Simulation summary

According to rev-vdW-DF2, SiBr adsorbed on W(110) has a nearest surface W distance from adsorbate Si of 2.46 Å and an intra-adsorbate Si–Br bond length of 2.24 Å.
At the RPBE level, the SiH4 molecule adsorbed on the bare (001) facet of W2N in the tetragonal β-Mo2N structure (coverage 0.68 per nm², reacted: split into SiH (on W) and 3 × H (on W), 3 Si-H bonds opened) (remark: the surface is metastable, as it has a lower form) shows a minimum Si-W distance between adsorbate Si and surface W of 2.53 Å.